r²SCAN-D4/SMD//B3LYP-D4 gives the reaction in which H3PO4 cleaves the B–O bond of the borosilicate glass model fragment B(OH)F-OSi(OH)3 in an aqueous medium (3 additional explicit H₂O, etchant at 1 mol L⁻¹, associative reaction path) (remark: this method missed its lab check) a reactant-complex free energy at 25 °C, referenced to the free reactants of 2.0 kJ/mol and a Gibbs free energy of the second intermediate (adduct) relative to the separated reactants at 25 °C of 15.2 kJ/mol.
HSE06 predicts that C_O + H near the interface of amorphous Al2O3 on amorphous In3GaZn2O8 (a-Al2O3 side of interface 1, d = 0.3 Å) (remark: one site in one model; includes a wider rearrangement of the stack; its depth differs with its charge; not checked against measurements) has an E_b(H) at constant q = +3 (vs. free H atom, E_b > 0 means bound) of 4.50 eV and an E_b(H) at constant q = +1 (vs. free H atom, E_b > 0 means bound) of 3.76 eV.
transition-state theory with Eckart tunneling on PW6B95-D3(BJ)//ωB97X-D3(BJ) predicts that the gas-phase ligand exchange Ni(CH2CHCH2)Cp + SiF4 → NiCpF + SiF3CH2CHCH2 (remark: not checked against measurements; needs a change of spin, so may be far slower; another path, which needs no crossing of spins, may set the rate) has a decadic logarithm of the infinite-pressure rate coefficient in cm³ s⁻¹ molecule⁻¹ for the triplet route at 100 °C of -26.8, a decadic logarithm of the infinite-pressure rate coefficient in cm³ s⁻¹ molecule⁻¹ for the triplet route at 200 °C of -24.0, a decadic logarithm of the infinite-pressure rate coefficient in cm³ s⁻¹ molecule⁻¹ for the triplet route at 300 °C of -22.2 and a decadic logarithm of the infinite-pressure rate coefficient in cm³ s⁻¹ molecule⁻¹ for the triplet route at 400 °C of -20.9.
r²SCAN with HSE06 band edges gives Ge incorporated on the As sublattice (Ge_As) in cubic ordered Ga0.875Al0.125As (F-43m) (ordered alloy, 16e site, 4 Ga neighbours at a mean 2.46 Å) (remark: this method missed its lab check) a highest stable defect charge state of 0.00 e and a minimum stable charge q_min of -1 e.
PBE0-D3(BJ)//ωB97X-D3(BJ) predicts that the reaction of Ta(OH)Br4 with H2O to form Ta(OH)2Br3 and HBr in the gas phase (remark: the same calculation in ωB97M-V missed its lab check on transition metals' reaction enthalpies) has a molar reaction enthalpy Δ_rH at T = 298 K of -3.4 kJ/mol.
HSE06 gives the N–Zn complex (N_O–Zn_Ga) in monoclinic InGaZnO4 (P2/m) (ordered cation arrangement, at the O site with 1 Ga and 3 In nearest neighbours, mean distance 2.15 Å, net magnetization 1 μB in charge state +3 and 2 μB in charge state +2, metastable structure in charge state +2) (remark: it has rearranged away from the named sites; an unsure charge correction; such values missed their lab check) a ΔE_rel at q = +3, initial geometry q = +2 of 1.05 eV, a Huang–Rhys factor on the q = +3 potential energy surface, starting from the q = +2 structure of 43, an effective harmonic phonon energy of the q = +3 potential energy curve in the +3/+2 configuration coordinate diagram of 20 meV, an effective harmonic phonon energy of the q = +2 potential energy curve in the +3/+2 configuration coordinate diagram of 18 meV and a photoluminescence linewidth at 0 K for recombination of a valence-band hole with the defect in charge state +2 of 0.45 eV.
r2SCAN gives cubic CdSe (F-43m) (under uniaxial tension along [100], all other stress components relaxed) a transverse strain perpendicular to the loading direction and to [010] at 15% tensile strain of -5.7 %, a transverse strain perpendicular to the loading direction and to [010] at 17.5% tensile strain of -6.5 %, a transverse strain perpendicular to the loading direction and to [010] at 20% tensile strain of -7.3 %, a transverse strain perpendicular to the loading direction and to [010] at 22.5% tensile strain of -7.9 % and a transverse strain perpendicular to the loading direction and to [010] at 25% tensile strain of -8.6 %.
r²SCAN on r²SCAN+rVV10 geometries gives the adsorbed product of the step O-SiMe2(NMe2)* + O3 → O-SiMe(NMe2)(OOOMe)* (earlier: SiMe2(NMe2)2 binds at O-H and loses NMe2 as HNMe2) on α-cristobalite SiO2(101) with 4.9 single silanols per nm² (coverage 0.61 per nm²) (remark: the product may have lower forms) a ΔE_vac (adsorbate-covered minus adsorbate-free surface) of -0.02 eV.
optB88-vdW//rev-vdW-DF2 predicts that Al(CH3)3* dissociation into Al(CH3)2* and CH3* on Cl-precovered Mo(321) (7.2 Cl/nm²) (A = 1.11 nm²) (remark: the same calculation in rev-vdW-DF2 missed its lab check on clean surfaces' barriers; the layer rearranges into a higher form than its reference, and a lower one may exist; the clean surface's value is doubtful) has a coverage-induced shift of the transition-state energy from its clean-surface value, both relative to the gas phase of 1.95 eV.
PBEsol on HSE06 geometries predicts that the Ta–H complex (Ta_Zr–H_i) in monoclinic ZrO2 (charge +1, spin 1/2, about C1 symmetry, nucleus: Zr with 7 O at 2.05 to 2.26 Å, 3.54 Å from the atom with the most spin) (remark: hardly checked against measurements for such a metal; this charge is never the stable one; the isotropic part lacks core polarization) has an axial hyperfine parameter b of ⁹¹Zr (defined by A∥ = a + 2b) of 0.48 MHz.
ωB97M-V//ωB97X-D3(BJ) gives the gas-phase protolysis TaH3Cp2 + CH3OH → TaH2(CH3O)Cp2 + H2 (remark: this method missed its lab check on transition metals' reaction enthalpies) a molar reaction enthalpy Δ_rH at T = 298 K of -18.3 kJ/mol, a reaction free energy ΔG at 100 °C and 1 bar of -4.0 kJ/mol, a reaction free energy ΔG at 200 °C and 1 bar of -0.3 kJ/mol, a reaction free energy ΔG at 300 °C and 1 bar of 3.2 kJ/mol and a reaction free energy ΔG at 400 °C and 1 bar of 6.5 kJ/mol.
r²SCAN+rVV10 with HSE06 band edges gives interstitial C in Ge4SeS3 (P-1) (an ordered alloy, in the growth that favours it most, with chemical potentials relative to the elements of 0 eV for C) (remark: a lower state may be missing; not checked against measurements) an E_form at the VBM (q = +4) of 3.60 eV, an E_form at the VBM (q = +3) of 3.08 eV, an E_form at the VBM (q = +2) of 2.73 eV, an E_form at the VBM (q = +1) of 2.97 eV, an E_form at the VBM (q = 0) of 3.41 eV and an E_form at the VBM (q = -1) of 3.88 eV.
HSE06 predicts that a Ge vacancy near the interface of SiO2 on Si0.75Ge0.25(110) strained to Si (2.9 Å into the Si0.75Ge0.25 from interface 1, at a site bonded to 1 Ge + 3 Si) (remark: one site in one model; one charge is only metastable; the defect moves or rebonds away from this site; a nearby site is lower; a lower state of another sort isn't counted; not converged with the cell's size; this method missed its lab check) has a (+2/+1) charge transition level above the VBM of Si0.75Ge0.25 of -0.11 eV, a trap depth below the Si0.75Ge0.25 conduction band edge, +2/+1 transition of 1.01 eV, a thermodynamic transition level ε(+2/+1) relative to the valence band maximum of amorphous SiO2 of 3.70 eV and a conduction band minimum of amorphous SiO2 minus the (+2/+1) charge transition level of 3.77 eV.
rev-vdW-DF2 predicts that the band of the twist of CH2 bonded to C and Ru (mixed with the rock of CH2 bonded to C and Ru; the higher in wavenumber of 2 such; one mode per cell) at the reacting site after the step Ru(dmbd)(CO)3 → Ru(dmbd)(CO)2* + CO (dmbd = 2,3-dimethylbutadiene) on (0001) surface of β-Si3N4 bearing 6.0 NH2 and 6.0 NH per square nanometer (simulation cell of 1.5 nm²) (remark: such values missed their lab check in r2SCAN+rVV10; the product may have lower forms) has a harmonic frequency of 815 1/cm.
LAK on r²SCAN geometries gives a Zn atom (bonded to 4 O; 3.02 Å from the defect) at an O vacancy holding two H (charge 0; as two H on metals; the missing O was bonded to 2 Ga and 2 Zn; nearest metals Zn at 1.7 Å, Ga at 2.0 Å, Ga at 2.2 Å, Zn at 2.4 Å and Zn at 3.5 Å) in amorphous oxide of Ga and Zn in the atomic ratio 2:1 (remark: such values missed their lab check; a learned potential made the glass) a C_Q(⁶⁷Zn) of 32.1 MHz.
r²SCAN+rVV10 gives wurtzite ZnO alloyed with Na and Y at 16.7% and 16.7% of the cation sites, respectively (zero stress, single Zn32Na8Y8O48 SQS, monodomain state) (remark: functionals disagree widely) a frozen-ion piezoelectric stress coefficient e33 of -0.45 C/m2 and an internal-strain contribution to the piezoelectric constant e33 of 2.03 C/m2.
HSE06 ΔSCF on r²SCAN geometries gives a Ga atom (neighbours O at 1.86, 1.90 and 1.93 Å; H at 1.54 Å; nearest metal Ga at 3.21 Å; 1.54 Å from the defect) at interstitial H (charge -1; as H on metal; nearest metals Ga at 1.5 Å, Ga at 2.6 Å, Ga at 2.8 Å, Ga at 3.4 Å and Zn at 3.4 Å) in a-InGaZnO (In:Ga:Zn = 1:2:1) (remark: not checked against measurements; a learned potential made the glass; usually not the lowest form at this charge; includes a lasting rearrangement of the glass; without the cell's charged background, about 0.2 eV higher per unit of positive charge) a core-electron binding energy shift ΔCEBE of Ga 2p from the Ga mean in the defect-free film of -0.14 eV.
RPBE on r²SCAN geometries gives vanadium diffusion by exchange with a vacancy in cubic NiAl (Pm-3m) (Ni sublattice, paired with V_Ni, rich limits at the elemental references or the onset of spontaneous vacancy formation, other compounds not considered) (remark: the same calculation in r2SCAN missed its lab check; an upper bound; diffusion in real samples may be far faster) an activation energy of diffusion with equilibrium vacancies, Ni-rich of 3.42 eV and an activation energy of diffusion with equilibrium vacancies, Al-rich of 2.38 eV.
ωB97X-D3(BJ) gives the transition structure for formation of BH2CH3 and SiH3CH3 via gas-phase ligand exchange of BH(CH3)2 with SiH4 (on the S = 0 spin surface) a d(B–C) of the breaking bond of 1.82 angstrom, a B–C Mayer BO (bond being broken) of 0.60, a d(Si–H) of the breaking bond of 1.78 angstrom, a Si–H Mayer BO (bond being broken) of 0.33, a r_B–H (forming bond) of 1.24 angstrom and a Mayer bond order of the developing boron–hydrogen bond of 0.60.
r²SCAN+rVV10 gives the short-circuited TiN(111)/wz-ZnO(0001)/TiN(111) heterostructure with each electrode terminated by its Ti plane (single-domain film of 8 cation layers, rocksalt TiN strained to the film lattice) (remark: not checked against measurements; an interface reacted; carriers spilled into the film in r2SCAN+rVV10, so barriers and fields reflect a pinned band edge, not the interface) a P_⊥(mid-film)/P_⊥(bulk) of 101 %.
r²SCAN+rVV10 predicts that the reaction H2S(g) → S(surface) + H2(g) on S-covered ZrN(100) at a coverage of 19.1 S atoms/nm², starting from the clean surface (cell area 0.84 nm²) (remark: not checked against measurements; a rebuilt layer, which a real surface needn't reach; the slab may be too thin) has an average reaction energy from zero to this coverage of -0.68 eV.
PBEsol on HSE06 geometries gives a Si vacancy (charge +1; spin moment 1 μB; 3.8 Å into the 4H-SiC from the interface; nearest its centre are C at 0.5 Å, C at 1.7 Å and C at 1.7 Å) in a stack of SiO2 on a 4H-SiC(11-20) substrate (remark: atoms' shifts narrowly missed their lab check; one small model of the interface; atoms move off their sites) a defect-induced Si 2p core-level binding energy shift (initial-state approximation, mean of 2 atoms at 3.1 Å from the defect centre, higher-valued of 2 groups there) of 0.95 eV, a defect-induced initial-state ΔE_B(C 1s) for one atom at a distance of 3.1 Å from the defect center of 0.54 eV, a defect-induced initial-state Si 2p binding-energy shift for one atom 3.2 Å from the defect center (lower-valued of 2 site types at that distance) of 0.26 eV and an initial-state Si 2p BE shift due to the defect for the atom with the higher of 2 distinct values 3.2 Å from its center of 0.80 eV.
r²SCAN molecular dynamics predicts that the recoil ejection of MgF from the surface of F-modified MgO(100) (O → 2 F, 8.5 per nm²), initially bare (kick along the outward normal to the group MgF as a whole with ligands that it shared with its neighbours, which has 3 Mg-F, 1 Mg-O and 1 F-Mg bonds to the surface and whose Mg is outermost, 1.41 nm² cell at 0 K, one trajectory after a recoil of 9.7 eV, the departing fragment being the kicked atoms with any ligands that hung on them, less any that have broken away) has a perpendicular kinetic energy of the ejecting fragment, t = 99.52 fs of 0.37 eV.
r²SCAN-D4//ωB97X-D3(BJ) predicts that the gas-phase reaction Ru(acac)2(CO)2 + C6H5OH → Ru(OC6H5)(acac)(CO)2 + Hacac (second reactant: a molecular model of a phenolic hydroxyl; surface modeled: an oxidised carbon mask, or a resist; Hacac: acetylacetone (enol), acac: acetylacetonate) (remark: not checked against measurements; the new group bends back onto the metal, which a surface may not allow) has a molar reaction enthalpy Δ_rH at T = 298 K of 112.6 kJ/mol.